| compound | space group | case | method | integrated spin density summed over all Ga sites [electrons] | integrated spin density summed over all Mg sites [electrons] | integrated spin density summed over all O sites [electrons] |
|---|---|---|---|---|---|---|
| β-Ga2O3 | C2/m | Mg on Ga's site next to Mg on Ga's site, charge +1, spin 3/2, on the Ga site with 6 O at a mean 2.00 Å and the Ga site with 6 O at a mean 2.00 Å, about C1 symmetry | PBEsol on HSE06 geometries | -0.04 | -0.01 | 3.05 |